First-principles data

clean MgO(100) surface, F atom (bonded to C, and to Mg of the surface) of intact adsorbed hexafluoroacetylacetone (enol), coverage 0.71 × 10¹⁴ cm⁻² / r2SCAN ΔSCF on r2SCAN+rVV10 geometries (remark: not checked against measurements; at best metastable, as a reacted form is lower; a bond of the surface opens) / core-level F 1s binding-energy shift (relative to F bonded to C in gaseous Hhfac, 1.32 Å from its heavy neighbour): -1.56 eV / initial-state part of the F 1s shift (relative to F bonded to C in gaseous Hhfac, 1.32 Å from its heavy neighbour): -0.40 eV / final-state (screening) part of the F 1s shift (relative to F bonded to C in gaseous Hhfac, 1.32 Å from its heavy neighbour): -1.16 eV
O-precovered Ru(0001) (0.25 ML, hcp sites, 2×2), F atom (bonded to C, and to Ru of the surface) of intact adsorbed CH2F2, coverage 0.99 × 10¹⁴ cm⁻² / PBEsol ΔSCF on r2SCAN+rVV10 geometries (remark: not checked against measurements) / core-level F 1s binding-energy shift (relative to F bonded to C in gaseous CH2F2, after adding the adsorbate-free surface's work function): -1.72 eV
alpha-SnO, fluorine–potassium complex (F(O)–K(Sn)), charge 0, atom: F with 3 Sn at 2.31 to 2.37 Å, 1 K at 2.53 Å and 4 O at 2.61 to 2.83 Å, part of the defect / HSE06 ΔSCF on r2SCAN geometries (remark: such values missed their lab check, which had only other elements) / core-level F 1s binding-energy shift (relative to F on O's site at charge +1): -0.44 eV
β-phase Ga2O3 (010) facet with a hydroxyl layer of 5.8 terminally bound and 5.8 bridge-bonded OH per nm², F atom (in F5W; bonded to W) of the adsorbed product of the step O-H* + WF6 → O-WF5* + HF, coverage 0.73 × 10¹⁴ cm⁻² / r2SCAN ΔSCF on r2SCAN+rVV10 geometries (remark: not checked against measurements; the product may have lower forms; less sure, as electrons probably drifted into a level that the hole pulls down) / core-level F 1s binding-energy shift (relative to F bonded to W in gaseous WF6): -3.32 eV / final-state (screening) part of the F 1s shift (relative to F bonded to W in gaseous WF6): -1.07 eV
wurtzite GaN (P63mc), F on N's site next to Li on Ga's site, charge 0, atom: F with 3 Ga at 2.11 to 2.16 Å and 1 Li at 2.23 Å, part of the defect / PBEsol ΔSCF on r2SCAN geometries (remark: such values missed their lab check, which had only other elements) / core-level F 1s binding-energy shift (relative to F on N's site at charge +2): -0.75 eV
bare (110)-oriented tantalum surface, F atom (in F4W; bonded to W, and to Ta of the surface; one of 3 alike) of reacted WF6 (split into F4W (on Ta) and 2 × F (on Ta)), coverage 0.81 × 10¹⁴ cm⁻² / RPBE ΔSCF on r2SCAN+rVV10 geometries (remark: not checked against measurements; other products may be lower) / core-level F 1s binding-energy shift (relative to F bonded to W in gaseous WF6, after adding the adsorbate-free surface's work function): -3.20 eV
clean (001) face of HfO2 in the monoclinic phase, F atom (bonded to C, and to Hf of the surface) of intact adsorbed hexafluoroacetylacetone (enol), coverage 0.95 × 10¹⁴ cm⁻² / PBEsol ΔSCF on r2SCAN+rVV10 geometries (remark: not checked against measurements; the surface is metastable, as it has a lower form; at best metastable, as a reacted form is lower; a bond of the surface opens) / core-level F 1s binding-energy shift (relative to F bonded to C in gaseous Hhfac, a mean over 3 such atoms): -0.70 eV
bare (0001) surface of α-Al2O3, F atom (bonded to C; F-C 1.38 Å; one of 2 alike) of intact adsorbed hexafluorobutadiene, coverage 0.73 × 10¹⁴ cm⁻² / r2SCAN ΔSCF on r2SCAN+rVV10 geometries (remark: not checked against measurements) / core-level F 1s binding-energy shift (relative to F bonded to C in gaseous C4F6, F-C 1.31 Å): -3.69 eV / initial-state part of the F 1s shift (relative to F bonded to C in gaseous C4F6, F-C 1.31 Å): -2.69 eV / final-state (screening) part of the F 1s shift (relative to F bonded to C in gaseous C4F6, F-C 1.31 Å): -1.00 eV
4H-SiC, carbon–fluorine complex (C(Si)–F(C)), 4H polytype, charge -1, on the C site with 4 Si at 1.88 to 1.90 Å and the Si site with 4 C at 1.89 to 1.90 Å, atom: F with 1 Si at 1.62 Å, part of the defect / r2SCAN ΔSCF (remark: such values missed their lab check, which had only other elements) / core-level F 1s binding-energy shift (relative to F on C's site at charge +1): -2.18 eV / initial-state part of the F 1s shift (relative to F on C's site at charge +1): -2.28 eV / final-state (screening) part of the F 1s shift (relative to F on C's site at charge +1): 0.10 eV
hydroxylated bixbyite Y2O3(111) surface with 3.1 bridging OH groups per nm², F atom (in C5HF6O2; bonded to C; one of 6 alike) of reacted hexafluoroacetylacetone (enol) (split into C5HF6O2 (on Y) and H (on O)), coverage 0.52 × 10¹⁴ cm⁻² / PBEsol ΔSCF on r2SCAN+rVV10 geometries (remark: not checked against measurements; other products may be lower) / core-level F 1s binding-energy shift (relative to F bonded to C in gaseous Hhfac, a mean over 6 such atoms): -1.59 eV
Mo(110) slab with a p(2×1) array of O adatoms in threefold-coordinated hollows (½ monolayer), F atom (bonded to C; one of 3 alike) of intact adsorbed hexafluorobutadiene, coverage 0.89 × 10¹⁴ cm⁻² / r2SCAN ΔSCF on r2SCAN+rVV10 geometries (remark: not checked against measurements; a bond of the surface opens) / core-level F 1s binding-energy shift (relative to F bonded to C in gaseous C4F6, a mean over 3 such atoms, after adding the adsorbate-free surface's work function): -3.00 eV / initial-state part of the F 1s shift (relative to F bonded to C in gaseous C4F6, a mean over 3 such atoms, after adding the adsorbate-free surface's work function): -0.27 eV / final-state (screening) part of the F 1s shift (relative to F bonded to C in gaseous C4F6, a mean over 3 such atoms, after adding the adsorbate-free surface's work function): -2.73 eV
buckled-dimer Si0.5Ge0.5(100)p(2×2) surface without adsorbates, F atom (bonded to Ge of the surface) of reacted NF3 (split into FN (on Ge and Si), F (on Si) and F (on Ge)), coverage 0.82 × 10¹⁴ cm⁻² / HSE06 ΔSCF on r2SCAN+rVV10 geometries (remark: not checked against measurements; one random arrangement of the alloy; other products may be lower) / core-level F 1s binding-energy shift (relative to F bonded to N in gaseous NF3): -5.71 eV